First-principles data

[DFT-PBEsol] SrMgF4 [P4/nmm]: lowest zone-center optical phonon frequency (negative if imaginary) = -114.4 cm^-1, relative permittivity ε_r (electronic contribution, averaged over directions) = 2.280, directionally averaged long-wavelength refractive index = 1.510, birefringence (n_e − n_o) = 0.017
[MACE-MPA-0 (machine-learned potential)] IrO2 (iridium(IV) oxide), two-dimensional crystal: lowest zone-center optical phonon frequency (negative if imaginary) = 385.7 cm^-1
[PET-OMAD-S (machine-learned potential)] half-Heusler TiCoAs [F-43m], +3% shear strain between [001] and [110]: lowest zone-center optical phonon frequency (negative if imaginary) = 239.5 cm^-1
[GFN1-xTB (tight binding)] LiMo3S6 [P-3m1]: lowest zone-center optical phonon frequency (negative if imaginary) = 28.77 cm^-1
[DFT-PBE] SnTiSr2O6 [No. 225], constrained to the Ba2TiSnO6 lattice: lowest zone-center optical phonon frequency (negative if imaginary) = -113.2 cm^-1, relative permittivity ε_r (electronic contribution, averaged over directions) = 5.098, directionally averaged long-wavelength refractive index = 2.258, birefringence (n_e − n_o) = 0.000
[DFT-PBEsol] elpasolite (dipotassium sodium aluminum hexafluoride), -0.75% isotropic strain within the (111) plane: lowest zone-center optical phonon frequency (negative if imaginary) = 37.29 cm^-1, relative permittivity ε_r (electronic contribution, averaged over directions) = 2.030, directionally averaged long-wavelength refractive index = 1.425, birefringence (n_e − n_o) = 0.000; vs measured: unstrained K2NaAlF6 (elpasolite, Fm-3m): refractive index 1.376 (at 589 nm)
[PET-MAD-S 1.6 (machine-learned potential)] Sc3Y2AlN6 [P3m1]: lowest zone-center optical phonon frequency (negative if imaginary) = 106.8 cm^-1
[PET-OMAD-S (machine-learned potential)] hexagonal cadmium(II) selenide: lowest zone-center optical phonon frequency (negative if imaginary) = 31.89 cm^-1
[DFT-PBEsol] In2O (diindium monoxide) [No. 224]: lowest zone-center optical phonon frequency (negative if imaginary) = -92.93 cm^-1
[DFT-PBE] TiZrBa2O6 [No. 123]: lowest zone-center optical phonon frequency (negative if imaginary) = -334.3 cm^-1
[PET-OMAD-S (machine-learned potential)] V3TaC4 [No. 65]: lowest zone-center optical phonon frequency (negative if imaginary) = -67.84 cm^-1
[DFT (LDA)] CdI2-type platinum(IV) selenide, -1.5% isotropic strain within the (0001) plane: lowest zone-center optical phonon frequency (negative if imaginary) = 168.8 cm^-1
[revPBE] ZnKP [No. 194], +1% isotropic strain within the (0001) plane: lowest zone-center optical phonon frequency (negative if imaginary) = 49.71 cm^-1
[DFT-PBEsol] AlN (aluminium nitride): lowest zone-center optical phonon frequency (negative if imaginary) = 235.4 cm^-1, relative permittivity ε_r (electronic contribution, averaged over directions) = 4.564, directionally averaged long-wavelength refractive index = 2.136, birefringence (n_e − n_o) = 0.054; vs measured: electronic permittivity 4.6, refractive index 2.15 (infrared)
[MACE-MPA-0 (machine-learned potential)] GaInAsSb [No. 160]: lowest zone-center optical phonon frequency (negative if imaginary) = 40.22 cm^-1
[PET-MAD-S 1.6 (machine-learned potential)] wurtzite indium monoantimonide [No. 186], +2% equibiaxial strain in (10-10), other strain components zero: lowest zone-center optical phonon frequency (negative if imaginary) = 36.30 cm^-1
[GFN1-xTB (tight binding)] In3Ga2AlP6 [P3m1]: lowest zone-center optical phonon frequency (negative if imaginary) = 32.64 cm^-1
[SevenNet-0 (machine-learned potential)] Cd6SeS2Te3 [No. 157]: lowest zone-center optical phonon frequency (negative if imaginary) = 34.64 cm^-1
[RPBE] Pb3Ca [No. 221]: lowest zone-center optical phonon frequency (negative if imaginary) = 31.64 cm^-1
[DFT-PBE] GeSb2Se4 [No. 119]: lowest zone-center optical phonon frequency (negative if imaginary) = -133.0 cm^-1
[r2SCAN+D3(BJ)] trigonal Te [P3221], +0.8% biaxial strain in the (0001) plane: lowest zone-center optical phonon frequency (negative if imaginary) = 87.47 cm^-1
[PBE+D3(BJ)] ReSSe [No. 186]: lowest zone-center optical phonon frequency (negative if imaginary) = 24.84 cm^-1
[PET-OMat-S (machine-learned potential)] FePd (iron palladium) [No. 12]: lowest zone-center optical phonon frequency (negative if imaginary) = 102.4 cm^-1
[PET-OMat-S+D3(BJ) (machine-learned potential)] CdCl2-type nickelous chloride, -3% isotropic strain within the (0001) plane: lowest zone-center optical phonon frequency (negative if imaginary) = 177.0 cm^-1